## amorphous In2O3, O atom (bonded to 4 In; 3.45 Å from the defect) at interstitial H (charge -1; as H on metal; nearest metals In at 1.9 Å, In at 2.0 Å, In at 2.9 Å, In at 3.3 Å and In at 3.4 Å)
HSE06 on r2SCAN geometries results
remark: such values missed their lab check; a learned potential made the glass; the structure isn't a minimum in HSE06; usually not the lowest form at this charge
¹⁷O QCC (C_Q): 2.75 MHz

## CuAu-I ordered InGaAs2, Au_Ga, overall spin moment 0 μB when the defect charge is 0, 1 μB when it is -1
HSE06 results
remark: the spin is unsure; such barriers missed their lab check, and real ones can be far lower
classical electron-capture energy barrier from the crossing of the configuration-coordinate curves, initial charge 0: 0.15 eV
ΔEb for e⁻ capture (Marcus), initial charge state 0: 0.17 eV
classical barrier to hole trapping by the defect in charge state -1, from configuration-coordinate curves: 0.21 eV
nonradiative hole capture barrier in the Marcus approximation, charge state -1 before capture: 0.15 eV

## bare amorphous InGaZnO4, N atom (in C4H12HfN2; bonded to 2 C and Hf) of the adsorbed product of the step Hf(NMe2)3* → Hf(NMe2)2* + NMe2* (earlier: Hf(NMe2)4 dissociates at its bond to NMe2), coverage 0.86 per nm²
PBEsol ΔSCF on r2SCAN+rVV10 geometries results
remark: not checked against measurements; one small patch, and a learned potential made the glass; the product may have lower forms
N 1s binding energy minus that of N bonded to 2 C and one Hf in Hf(NMe2)4 gas: 0.11 eV

## amorphous Ga-Zn mixed oxide with a molar Ga-to-Zn ratio of 2:1, O atom (neighbours Ga at 1.81 Å (which has 4 O), Zn at 1.93 Å (4 O), Ga at 1.93 Å (5 O); 3.43 Å from the defect) at an O vacancy (charge +2; the missing O was bonded to 2 Ga and 1 Zn; nearest metals Ga at 1.9 Å, Ga at 2.0 Å, Zn at 2.0 Å, Zn at 3.2 Å and Ga at 3.3 Å)
HSE06 ΔSCF on r2SCAN geometries results
remark: not checked against measurements; a learned potential made the glass; includes a lasting rearrangement of the glass; without the cell's charged background, about 0.2 eV higher per unit of positive charge
ΔBE(O 1s) relative to the O mean in the defect-free film: -0.46 eV

## SiH3Cl* → SiH3* + Cl* over Si-terminated NbSi2(10-12) in the presence of 7.8 CH3O per nm², surface cell area 1.53 nm²
RPBE//rev-vdW-DF2 results
remark: not checked against measurements; the surface itself rearranges; an adsorbed state may be short-lived; it may split as it lands; the layer rearranges into a higher form than its reference, and a lower one may exist
reaction energy with each species adsorbed separately: 1.44 eV

## amorphous In-Ga oxide (In:Ga = 1:5), O atom (bonded to 3 Ga; 3.83 Å from the defect) at an O vacancy holding two H (charge +2; as one H on metal and a hydroxyl; the missing O was bonded to 3 Ga; nearest metals Ga at 1.9 Å, Ga at 2.2 Å, Ga at 2.3 Å, In at 3.5 Å and Ga at 3.7 Å)
LAK on r2SCAN geometries results
remark: such values missed their lab check; a learned potential made the glass
¹⁷O QCC (C_Q): 5.16 MHz

## non-crystalline In–Ga–Zn oxide with [In]:[Ga]:[Zn] = 3:1:1, O atom (bonded to 3 In and 1 Ga; 2.74 Å from the defect) at interstitial H (charge +1; as a hydroxyl; nearest metals In at 2.5 Å, Ga at 2.6 Å, In at 2.7 Å, In at 2.7 Å and In at 2.7 Å)
LAK on r2SCAN geometries results
remark: such values missed their lab check; a learned potential made the glass
¹⁷O QCC (C_Q): 2.22 MHz

## bare Ru(0001), band of the symmetric Ru-O stretch of O bonded to three Ru (one mode per cell) at the reacting site after the step OMe* → O* + CH3* (earlier: OMe is adsorbed alone), 1.0 nm² cell
PBEsol results
remark: the product may have lower forms
mean bond distance of the stretching bonds: 1.983 angstrom

## β-gallium sesquioxide, Li_Ga–N_O center, charge +1, spin 1, on the Ga site with 4 O at a mean 1.84 Å and the O site with 3 Ga at a mean 1.91 Å, about C1 symmetry, nucleus: O with 3 Ga at 1.80 to 1.95 Å, 2.67 Å from the atom with the most spin
r2SCAN on HSE06 geometries results
¹⁷O quadrupole coupling constant: 5.06 MHz
local spin population from Voronoi analysis: 0.029 electrons

## clean α-quartz SiO2(0001) terminated with Si–O–Si bridges, reaction WF6 → WF5* + F* (dissociative adsorption), 1.44 nm² supercell
HSE06-D3(BJ)//r2SCAN+rVV10 results
remark: r2SCAN+rVV10 missed its lab check on barriers; may be largely strain
forward barrier from the adsorbed state: 2.73 eV
relative energy of the TS (separated reactants = 0): 2.40 eV
overall barrier Eb (biggest climb from any state to a downstream state in the energy diagram): 2.73 eV

## wurtzite ZnO (P63mc), Mn on Zn's site, neutral, 5 unpaired electrons, 1e20 defects/cm³
PBEsol (partly with r2SCAN force constants) + T-matrix and Boltzmann transport results
remark: the same calculation in r2SCAN missed its lab check; leaves out scattering by the defect's spin or reorientation
mode-averaged phonon-defect scattering rate at 1.5 THz with only the interatomic force constants (IFCs) perturbed: 0.92 ns⁻¹
mode-averaged phonon-defect scattering rate at 2 THz with only the interatomic force constants (IFCs) perturbed: 4.7 ns⁻¹
mode-averaged phonon-defect scattering rate at 3 THz with only the interatomic force constants (IFCs) perturbed: 24 ns⁻¹
mode-averaged phonon-defect scattering rate at 4 THz with only the interatomic force constants (IFCs) perturbed: 19 ns⁻¹

## adsorbate-free Pt (111) facet, Zn atom (in C2H5Zn; bonded to C, and to 3 Pt of the surface) of the adsorbed product of the step ZnEt2 → ZnEt* + Et*, coverage = 0.94/nm2
PBEsol ΔSCF on r2SCAN+rVV10 geometries results
remark: its lab check passed, but had no case like this; the program warned about the relaxation's electronic state; its calibration, in a metal, may not carry over; the product may have lower forms
Zn 2p3/2 core-level binding energy relative to EF (calibrated against one experimental peak): 1020.64 eV

## OsAl (#221), I_i, ground-state site, kick-out geometry with I on the Al site, I neighbors: 8 Os and 7 Al, matrix Al shifted off-lattice, I source: HI, by-product: H2
r2SCAN results
remark: not checked against measurements; the lowest interstitial has a host atom off its site, which may take a high barrier to reach; the small cell strains the interstitial, raising its energy
E_sol (no ZPE): 10.50 eV
ZPE-corrected solution energy: 10.52 eV

## perovskite SrZrO3 with 1 Y for Zr and 1 Nb for Zr in 8 formula units, lowest arrangement found, stress-free, space group P-1, pseudocubic axes a ≤ b ≤ c
LDA results
remark: not checked against measurements
cell parameter a: 4.051 angstrom
unit-cell dimension b: 4.063 angstrom
lattice parameter c: 4.067 angstrom
V/f.u.: 66.94 Å³
mean interoctahedral B–X–B bond angle: 153.6 deg
maximum deviation from 90° of the angles between lattice vectors: 0.7 deg

## rhombohedral LaAlO3 (R-3c), vanadium (V, which isn't a vacancy) on Al's site, net spin 2 μB at charge 0 and 3 μB at charge -1
r2SCAN results
remark: the carrier changes its orbital on the way; such barriers missed their lab check, and real ones can be far lower
ΔEb for e⁻ capture (Marcus), initial charge state 0: 0.00 eV
nonradiative hole capture barrier in the Marcus approximation, charge state -1 before capture: 2.06 eV

## amorphous Al2O3 with 7.2 OH per nm², band of the Al-O stretch of OH bonded to Al (one mode per cell) at the reacting site before the step O-H* + SiMe3(NMe2) → O-SiMe3* + HNMe2, 1.1 nm² cell
rev-vdW-DF2 results
remark: one small patch, and a learned potential made the glass
mean bond distance of the stretching bonds: 1.729 angstrom

## amorphous Ga-Zn mixed oxide with a molar Ga-to-Zn ratio of 1:1, O atom (bonded to 2 Ga and 2 Zn; to 1 Ga and 2 Zn without the defect; 2.82 Å from the defect) at interstitial H (charge -1; as H on metal; nearest metals Ga at 1.6 Å, Ga at 2.5 Å, Zn at 2.7 Å, Ga at 2.8 Å and Zn at 3.0 Å)
LAK on r2SCAN geometries results
remark: such values missed their lab check; a learned potential made the glass; usually not the lowest form at this charge; includes a lasting rearrangement of the glass
¹⁷O QCC (C_Q): 3.82 MHz

## TaP (I41md), free-standing 1.7 nm diameter [100] nanowire, 48 atoms per repeat, as Ta24P24
RPBE on rescaled r2SCAN geometries results
maximum magnetic moment per atomic site: 0.46 Bohr magnetons
minimum atomic magnetic moment m_min (negative when opposite to the largest moment): -0.30 Bohr magnetons
signed sum of atomic magnetic moments in the 48-atom cell: 1.04 Bohr magnetons

## β-Si3N4(0001) with 6.0 NH2 and 6.0 NH per nm², reaction N-AlMe(NH2)* + NH3 → N-Al(NH2)2* + CH4 (co-reactant's ligand exchange; following N-H* + AlMe3 → N-AlMe2* + CH4 and then N-AlMe2* + NH3 → N-AlMe(NH2)* + CH4; the grafted Al is bonded to one N and two NH2 of the surface), 1.50 nm² cell
transition-state theory on RPBE//r2SCAN+rVV10 results
remark: r2SCAN+rVV10 missed its lab check on barriers
log10 of the pseudo-first-order rate constant (s⁻¹) for reaction of a free site with the gas at 1 Torr and 100 °C: -16.8
log10 of the pseudo-first-order rate constant (s⁻¹) for reaction of a free site with the gas at 1 Torr and 200 °C: -12.7
log10 of the pseudo-first-order rate constant (s⁻¹) for reaction of a free site with the gas at 1 Torr and 300 °C: -10.0
log10 of the pseudo-first-order rate constant (s⁻¹) for reaction of a free site with the gas at 1 Torr and 400 °C: -8.0

## a single Nb adatom at a close-packed step of Ta(110)
r2SCAN+rVV10 results
remark: this method missed its lab check on metal adatoms; the program warned about an electronic state; the slab's magnetism may be an artefact
energy change on adsorbing a free atom at the step's foot (negative if bound): -6.819 eV

## reaction Ge(OH)2F-GeH3 + HF2⁻ (Ge-Ge cleavage, aqueous, Ge cluster model), 3 additional explicit H₂O, etchant at 1 mol L⁻¹, associative reaction path
PBE0-D3(BJ)/SMD//B3LYP-D4 results
remark: this method missed its lab check
relative Gibbs energy of the post-reaction complex (25 °C, separated reactants as zero): 11.2 kJ/mol

## tetragonal (P42/nmc) ZrO2 with Pr on 18.8% of the cation sites and compensating vacancies on 4.69% of the O sites, stress-free, one quasi-random Zr26Pr6O61 cell
HSE06 results
remark: not checked against measurements; the tetragonal cell is distorted, and is tetragonal only on average; nearer to cubic than to tetragonal; 4f levels left out
calculated band-gap energy (counting any defect levels): 5.30 eV

## 4H-carborundum (#186), S_C–N_i center, 4H polytype, charge 0, spin 1/2, on the hexagonal site of C, about C1 symmetry, nucleus: Si with 3 C at 1.84 to 1.88 Å, 1 S at 2.14 Å and 1 Si at 2.63 Å, with the most spin
PBEsol on HSE06 geometries results
remark: this charge is never the stable one; the isotropic part lacks core polarization
isotropic hyperfine interaction with the ²⁹Si nucleus: -87.1 MHz
silicon-29 dipolar hyperfine coupling constant (A∥ − A_iso)/2: -23.6 MHz

## shorted capacitor of wurtzite Al0.67Sc0.33N (0001) on Mo(110) and under W(110), 8 cation planes thick, ordered alloy with zigzag chains of the rarer cation, bcc Mo and bcc W strained to fit the film, abrupt single-domain model, polarized toward the top interface
PBEsol with a finer k-mesh on r2SCAN+rVV10 geometries results
remark: the same calculation in HSE06 missed its lab check
n-type Schottky barrier with polarisation pointing away from the interface: 0.86 eV
φBn at the interface where P points from the film into the electrode: 1.23 eV
hole Schottky barrier height with polarization pointing away from the interface: 2.01 eV
hole barrier Φh at the interface with positive bound polarization charge: 1.64 eV

## MgO (magnesium monoxide), Ga_Mg, overall spin moment 0 μB when the defect charge is +1, 1 μB when it is 0
DD-r2SCAN results
remark: one charge is never the lowest (negative U); such values missed their lab check
E_rel (q = +1, from the q = 0 geometry): 2.02 eV
S (q = +1, from the q = 0 geometry): 27
effective vibrational quantum ħΩ at charge +1 along the generalized coordinate Q between charge states +1 and 0: 73 meV
effective vibrational quantum ħΩ at charge 0 along the generalized coordinate Q between charge states +1 and 0: 67 meV
emission bandwidth at 0 K for hole capture by a center of charge 0: 0.89 eV

## GaN(0001) with a 3:1 OH:H2O termination of the top-layer Ga atoms, reaction O-H* + ZnEt2 → O-ZnEt* + C2H6 (first ligand exchange), 1.05 nm² surface cell
r2SCAN+rVV10 results
remark: other bonds change too; the polar slab has an unscreened field; the saddle covers only a later part of the step
TS distance between the H and C atoms that become bonded: 1.09 angstrom
TS distance between the Zn and O atoms that become bonded: 2.99 angstrom
R(O-H) in the transition-state geometry, bond broken: 2.87 angstrom
R(Zn-C) in the transition-state geometry, bond broken: 4.01 angstrom
lower bound on the TS imaginary frequency: 38 cm-1

## clean GaP(110) surface, etch step *GaCl2 + Cl2(g) → *GaCl2-Cl + Cl (on 1 P), where Cl is shared with Ga (Cl2 splitting its Cl-Cl bond; once the site has reacted with 2 Cl2), 1.25 nm² surface cell
r2SCAN+rVV10 results
remark: not checked against measurements
E(product) − E(separated reactants): -3.15 eV

## non-crystalline In–Ga–Zn oxide with [In]:[Ga]:[Zn] = 5:1:3, O atom (bonded to 4 In; 3.06 Å from the defect) at an O vacancy holding one H (charge -1; as H on metal; the missing O was bonded to 2 In and 2 Zn; nearest metals In at 1.7 Å, In at 2.0 Å, Zn at 2.3 Å, Zn at 2.9 Å and Ga at 3.6 Å)
r2SCAN results
remark: such values missed their lab check; a learned potential made the glass; it may ionize in a larger cell; metals trap two of the electrons, and in HSE06 such forms are almost never as stable as charge +1
¹⁷O QCC (C_Q): -2.42 MHz
quadrupole asymmetry parameter η: 0.52

## otherwise H-covered Ge(001)-2×1, reaction GeCl4(g) → GeCl3* + Cl* (dissociative adsorption; GeCl3 goes to the Sn atom and Cl to the Ge atom) at neighbouring atoms of two dimers in one row (bare Ge and bare Sn), 2.56 nm² cell
HSE06-D3(BJ)//r2SCAN+rVV10 with a ωB97M-V cluster correction results
remark: r2SCAN+rVV10 missed its lab check on barriers; a lower path may exist
Ea (relative to the adsorbed state): 0.48 eV
saddle-point energy relative to the separated reactants: -0.14 eV
reverse reaction barrier: 2.46 eV
max(Ej − Ei) over all states i and later states j of the reaction path: 0.48 eV

## the gas-phase insertion InF3 + GeH2 → In(GeH2F)F2
collision theory for hard spheres 5 Å across results
remark: not checked against measurements; no saddle was found, and the real rate may be far lower; may be far slower at low pressure
upper limit to log₁₀ k at 100 °C (high-pressure limit, k in cm³ molecule⁻¹ s⁻¹): -9.5
upper limit to log₁₀ k at 200 °C (high-pressure limit, k in cm³ molecule⁻¹ s⁻¹): -9.5
upper limit to log₁₀ k at 300 °C (high-pressure limit, k in cm³ molecule⁻¹ s⁻¹): -9.4
upper limit to log₁₀ k at 400 °C (high-pressure limit, k in cm³ molecule⁻¹ s⁻¹): -9.4

## surface SiH3CH3 splitting into CH3 and SiH3, all adsorbed, on Ru/Si-terminated CsCl-type RuSi(110) precovered with 14.4 Si per nm², surface cell area 0.97 nm²
RPBE//rev-vdW-DF2 results
apparent activation energy relative to the gas-phase reactant: 2.35 eV

## TiSi2 (titanium disilicide) (#63), C_i, a further low-energy position, C adjacent to 3 Si and 2 Ti, 1.77 Å off the closest undisplaced Ti site
RPBE on rescaled r2SCAN geometries results
remark: not checked against measurements
ΔE without ZPE vs. the lowest-energy r2SCAN site (C next to 3 Si and 2 Ti): 0.11 eV